We ran r2SCAN+U on Ag$_2$CrO$_2$ (P$\bar{3}$m1) (remark: metallic, and in good metals electrons carry most of the heat) and found that its bulk-to-shear modulus ratio is 3.35, its longitudinal speed of sound is 5.06 km s⁻¹, its shear wave velocity is 2.34 km s⁻¹, its v$_m$ is 2.64 km s⁻¹, its T$_{Debye}$ is 333 K and its minimum phonon thermal conductivity is 0.98 W m⁻¹ K⁻¹.

When BaMg9Ag3 (C2/m) is calculated with r2SCAN (remark: metallic, and in good metals electrons carry most of the heat), the bulk-to-shear modulus ratio is 2.15, the longitudinal speed of sound is 4.31 km s⁻¹, the shear wave velocity is 2.31 km s⁻¹, the v$_m$ is 2.58 km s⁻¹, the T$_{Debye}$ is 270 K and the minimum phonon thermal conductivity is 0.62 W m⁻¹ K⁻¹.

When Y4RhSn8 (Pmm2) is calculated with r2SCAN (remark: metallic, and in good metals electrons carry most of the heat), the bulk-to-shear modulus ratio is 1.90, the longitudinal speed of sound is 4.03 km s⁻¹, the shear wave velocity is 2.24 km s⁻¹, the v$_m$ is 2.50 km s⁻¹, the T$_{Debye}$ is 253 K and the minimum phonon thermal conductivity is 0.55 W m⁻¹ K⁻¹.

When Cu3O3F (P-1) is calculated with r2SCAN, the bulk-to-shear modulus ratio is 3.12, the longitudinal speed of sound is 5.07 km s⁻¹, the shear wave velocity is 2.40 km s⁻¹, the v$_m$ is 2.70 km s⁻¹, the T$_{Debye}$ is 368 K and the minimum phonon thermal conductivity is 1.1 W m⁻¹ K⁻¹.

We ran r2SCAN on Ti$_4$PdAl (P4/mmm) (remark: metallic, and in good metals electrons carry most of the heat) and found that its bulk-to-shear modulus ratio is 2.30, its longitudinal speed of sound is 6.20 km s⁻¹, its shear wave velocity is 3.25 km s⁻¹, its v$_m$ is 3.64 km s⁻¹, its T$_{Debye}$ is 428 K and its minimum phonon thermal conductivity is 1.1 W m⁻¹ K⁻¹.

When Ca$_2$LaZn$_2$Ge$_2$ (R$\bar{3}$m) is calculated with r2SCAN+rVV10 (remark: metallic, and in good metals electrons carry most of the heat), the bulk-to-shear modulus ratio is 1.57, the longitudinal speed of sound is 4.34 km s⁻¹, the shear wave velocity is 2.54 km s⁻¹, the v$_m$ is 2.82 km s⁻¹, the T$_{Debye}$ is 283 K and the minimum phonon thermal conductivity is 0.60 W m⁻¹ K⁻¹.

We ran r2SCAN on Mg2RhBi (P4/mmm) (remark: metallic, and in good metals electrons carry most of the heat) and found that its bulk-to-shear modulus ratio is 3.52, its longitudinal speed of sound is 3.41 km s⁻¹, its shear wave velocity is 1.55 km s⁻¹, its v$_m$ is 1.75 km s⁻¹, its T$_{Debye}$ is 190 K and its minimum phonon thermal conductivity is 0.48 W m⁻¹ K⁻¹.

When Pt$_2$As (P6$_3$/mmc) is calculated with r2SCAN (remark: metallic, and in good metals electrons carry most of the heat), the bulk-to-shear modulus ratio is 3.44, the longitudinal speed of sound is 4.16 km s⁻¹, the shear wave velocity is 1.90 km s⁻¹, the v$_m$ is 2.15 km s⁻¹, the T$_{Debye}$ is 248 K and the minimum phonon thermal conductivity is 0.67 W m⁻¹ K⁻¹.

We ran r2SCAN on Tl$_2$Pt$_5$S$_6$ (P2$_1$/c) and found that its bulk-to-shear modulus ratio is 3.10, its longitudinal speed of sound is 3.29 km s⁻¹, its shear wave velocity is 1.56 km s⁻¹, its v$_m$ is 1.76 km s⁻¹, its T$_{Debye}$ is 190 K and its minimum phonon thermal conductivity is 0.47 W m⁻¹ K⁻¹.

We ran r2SCAN on Y$_2$Ti$_3$Si$_4$ (P2$_1$/c) (remark: metallic, and in good metals electrons carry most of the heat) and found that its bulk-to-shear modulus ratio is 1.39, its longitudinal speed of sound is 7.15 km s⁻¹, its shear wave velocity is 4.33 km s⁻¹, its v$_m$ is 4.78 km s⁻¹, its T$_{Debye}$ is 544 K and its minimum phonon thermal conductivity is 1.3 W m⁻¹ K⁻¹.

When La$_2$Ta$_3$O$_8$S$_2$ (Pnnm) is calculated with r2SCAN, the bulk-to-shear modulus ratio is 2.13, the longitudinal speed of sound is 5.69 km s⁻¹, the shear wave velocity is 3.06 km s⁻¹, the v$_m$ is 3.41 km s⁻¹, the T$_{Debye}$ is 413 K and the minimum phonon thermal conductivity is 1.1 W m⁻¹ K⁻¹.

When Sr$_5$V$_3$O$_{12}$Br (P6$_3$/m) is calculated with r2SCAN, the bulk-to-shear modulus ratio is 1.86, the longitudinal speed of sound is 4.74 km s⁻¹, the shear wave velocity is 2.65 km s⁻¹, the v$_m$ is 2.95 km s⁻¹, the T$_{Debye}$ is 348 K and the minimum phonon thermal conductivity is 0.88 W m⁻¹ K⁻¹.

When Ba$_2$Rh$_2$Si (C2/c) is calculated with r2SCAN (remark: metallic, and in good metals electrons carry most of the heat), the bulk-to-shear modulus ratio is 2.97, the longitudinal speed of sound is 3.12 km s⁻¹, the shear wave velocity is 1.50 km s⁻¹, the v$_m$ is 1.69 km s⁻¹, the T$_{Debye}$ is 172 K and the minimum phonon thermal conductivity is 0.40 W m⁻¹ K⁻¹.

When KCeS2 (R-3m) is calculated with r2SCAN+rVV10, the bulk-to-shear modulus ratio is 1.61, the longitudinal speed of sound is 4.66 km s⁻¹, the shear wave velocity is 2.71 km s⁻¹, the v$_m$ is 3.01 km s⁻¹, the T$_{Debye}$ is 295 K and the minimum phonon thermal conductivity is 0.61 W m⁻¹ K⁻¹.

When Tb(SO$_4$)(OH) (P2$_1$/c) is calculated with r2SCAN, the bulk-to-shear modulus ratio is 1.72, the longitudinal speed of sound is 4.99 km s⁻¹, the shear wave velocity is 2.86 km s⁻¹, the v$_m$ is 3.17 km s⁻¹, the T$_{Debye}$ is 423 K and the minimum phonon thermal conductivity is 1.2 W m⁻¹ K⁻¹.

We ran r2SCAN on TaMnFeSn (F$\bar{4}$3m) and found that its bulk-to-shear modulus ratio is 1.78, its longitudinal speed of sound is 4.76 km s⁻¹, its shear wave velocity is 2.70 km s⁻¹, its v$_m$ is 3.00 km s⁻¹, its T$_{Debye}$ is 360 K and its minimum phonon thermal conductivity is 0.92 W m⁻¹ K⁻¹.